Within r2SCAN+rVV10, one K atom on free-standing monolayer 1H-WSe2 with O in place of one Se of the upper face (at the transition state for passing through) is found to have a distance of closest approach between K and Se atoms of 2.63 angstrom and an energy cost of deforming the sheet of 6.52 eV.